compound, symmetry, theory, result, experiment
Ca₃Pt₂Zn₉, Immm, r²SCAN, Ca-3d N(EF) per eV per Ca atom 0.52; Pt-5d N(EF) per eV per Pt atom 0.20; Zn-3d N(EF) per eV per Zn atom 0.007, -
NaGaH4, Cmcm, r²SCAN, electron density-of-states effective mass 0.74 m_e; effective conduction band density of states (300 K) 1.6e+19 cm⁻³; splitting between the lowest and second-lowest conduction bands 0.27 eV; valence-band hole effective mass 1.4 m_e; valence band DOS mass 2.0 m_e; effective density of states at the valence band edge at room temperature 7.1e+19 cm⁻³, -
MnRh₂Te₂Se₂, C2/m, r²SCAN, dNN(Rh–Se) 2.60 angstrom; dNN(Rh–Te) 2.60 angstrom; dNN(Mn–Se) 2.67 angstrom, -
Co₃W(PO₄)₆, P1, r2SCAN+U, "plasma frequency ωp 0.23 eV; rms Fermi velocity ⟨v_F²⟩^(1/2) 0.43 ×10⁵ m/s; bulk resistivity × electron mean free path 458 ×10⁻¹⁶ Ω m²; ωp,min 0.14 eV; maximum plasma frequency 0.33 eV; product of resistivity and electron mean free path along the most favourable axis 237 ×10⁻¹⁶ Ω m²", -
Ba₅Ga₂Bi₅, C2/m, r2SCAN+rVV10, DOS(EF) (with SOC) 0.41 per eV per atom, -
FrSbF₆, R3̄, r²SCAN, me* in the ab plane 0.74 m_e; electron m* (∥ c) 0.84 m_e, -
La₆RuBi₂, P6̄2m, r2SCAN+rVV10, total spin moment M_spin with spin–orbit coupling (SOC) 2.17 μB per formula unit, -
BaSn2S3, Pm, r2SCAN+rVV10, electron density-of-states effective mass 0.49 m_e; effective conduction band density of states (300 K) 8.5e+18 cm⁻³; splitting between the lowest and second-lowest conduction bands 0.23 eV; valence-band hole effective mass 0.55 m_e; valence band DOS mass 0.56 m_e; effective density of states at the valence band edge at room temperature 1.1e+19 cm⁻³, -
Sc₂BiTe, Pbcm, r2SCAN+rVV10, 5s orbital population per Te atom (occupied states) 1.7; centre of gravity of the occupied Te 5s states with respect to the Fermi energy -12.59 eV; 5p orbital population per Te atom (occupied states) 4.7; centre of gravity of the occupied Te 5p states with respect to the Fermi energy -4.28 eV, -
Lu₃Ni₈Al, P6₃/mmc, r²SCAN, avg. Bader vol. (Lu) 14.1 Å^3; avg. Bader vol. (Ni) 14.6 Å^3; avg. Bader vol. (Al) 7.5 Å^3, -
Y₂AlSi, P2₁/m, r²SCAN, dNN(Al–Si) 2.54 angstrom; dNN(Y–Si) 3.00 angstrom, -
ZnCr5Se8, F-43m, r²SCAN, volume 21.1 Å³/atom, -
BaLa₅Zn₆, Cmmm, r²SCAN, average net Bader charge per Ba atom 0.97 e; average net Bader charge per La atom 1.14 e; average net Bader charge per Zn atom -1.11 e, -
RbLiNpSe₃, P2₁/m, r2SCAN+rVV10, enthalpy of formation -1.58 eV/atom, -
CaIn2Bi2, Cmcm, r2SCAN+rVV10, electric field gradient Vzz at Ca 1.05 ×10²¹ V/m²; η of the EFG at Ca 0.05; modulus of the calcium nuclear quadrupole coupling e²Qq/h 1.04 MHz; highest ν_NQR(Ca) 0.222 MHz, -
In3Al, P4/mmm, r²SCAN, absorptive part of the interband relative permittivity at 0.5 eV 141; absorptive part of the interband relative permittivity at 0.75 eV 118; absorptive part of the interband relative permittivity at 1 eV 82; absorptive part of the interband relative permittivity at 1.25 eV 50; absorptive part of the interband relative permittivity at 1.5 eV 29; absorptive part of the interband relative permittivity at 2 eV 12, -
Rb₂Na₂CeO₄, C2/m, r²SCAN, modulus of the sodium nuclear quadrupole coupling e²Qq/h 4.22 MHz; highest ν_NQR(Na) 2.34 MHz; electric field gradient Vzz at Ce 21.7 ×10²¹ V/m²; η of the EFG at Ce 0.01, -
CaIr₂GeSi, I4mm, r²SCAN, avg. Bader vol. (Ca) 12.8 Å^3; avg. Bader vol. (Ir) 22.2 Å^3; avg. Bader vol. (Ge) 17.0 Å^3; avg. Bader vol. (Si) 12.0 Å^3, -
LaPt₄In, Cmmm, r²SCAN, modulus of the indium nuclear quadrupole coupling e²Qq/h 253 MHz; highest ν_NQR(In) 40.3 MHz, -
Zr3IrAl3, Cmcm, r²SCAN, spectral reflectance R(λ) at 450 nm 45 %; spectral reflectance R(λ) at 550 nm 51 %; spectral reflectance R(λ) at 633 nm 53 %; spectral reflectance R(λ) at 650 nm 54 %, -
BaZnSi, P63/mmc, r²SCAN, 5p orbital population per Ba atom (occupied states) 6.0; centre of gravity of the occupied Ba 5p states with respect to the Fermi energy -13.74 eV; 3d orbital population per Zn atom (occupied states) 10; centre of gravity of the occupied Zn 3d states with respect to the Fermi energy -7.37 eV; 3p orbital population per Si atom (occupied states) 4.2; centre of gravity of the occupied Si 3p states with respect to the Fermi energy -1.79 eV, -
LaInTeO₆, P3̄1c, r²SCAN, bulk/shear modulus ratio 2.49; P-wave velocity VP 5.79 km/s; shear sound velocity 2.96 km/s; Debye sound velocity vD 3.32 km/s; Debye temperature 406 K; minimum phonon thermal conductivity 1.1 W/m·K, -
Y₂GeSi, P2₁/m, r²SCAN, bulk modulus K 89 GPa, -
CoRuGa₂, P4/mmm, r²SCAN, Co-3d N(EF) per eV per Co atom 0.49; Ru-4d N(EF) per eV per Ru atom 0.88; Ga-4s N(EF) per eV per Ga atom 0.009; Ga-4p N(EF) per eV per Ga atom 0.12, -
Tl₃Ce₂YS₆, C2/m, r2SCAN+rVV10, energy above hull (E_hull) 3 meV per atom; cohesive energy of the solid 4.91 eV/atom; theoretical density 5.95 g/cm3; formation energy with SOC -1.653 eV/atom, -
Ca2LaPd, Pnma, r²SCAN, total magnetic moment per atom 0.15 μ_B/atom, -
SrIn₂P₂, R3̄m, r2SCAN+rVV10 shifted to the HSE06 gap, n(0) 3.16; high-frequency dielectric constant 9.97; n(589 nm) 3.69; birefringence Δn at long wavelengths 0.181; refractive-index anisotropy at 589 nm 0.166; absorption threshold for vertical transitions at α = 1 μm⁻¹ 1.22 eV, -
Mg5Pd4Pt, P4/mmm, r²SCAN, calculated band gap 0.00 eV, -
LiMn(SO4)(OH), P21/c, r2SCAN+U shifted to the HSE06 gap, absorption threshold for vertical transitions at α = 1 μm⁻¹ 5.84 eV; calculated absorption edge offset above Eg 0.54 eV; absorption threshold for vertical transitions at α = 10 μm⁻¹ 8.11 eV; α at 589 nm (direct transitions only) 0.00 per μm; theoretical maximum power conversion efficiency of a 0.5 μm thick solar cell from direct absorption 0.0 %, -
CoRhAs, P4/nmm, r²SCAN, average net Bader charge per Co atom 0.16 e; average net Bader charge per Rh atom -0.05 e; average net Bader charge per As atom -0.10 e, -
GeP, Cmc2₁, r2SCAN+rVV10, energy above hull (E_hull) 0.0 meV per atom; cohesive energy of the solid 3.82 eV/atom; theoretical density 3.91 g/cm3, "GeP (tetragonal high-pressure phase (distorted NaCl), quenched, I4mm): density = 4.9 g/cm³ (X-ray density)"
K₂Na₂IrO₄, P2₁/c, r²SCAN, elastic modulus c46 1.1 GPa, -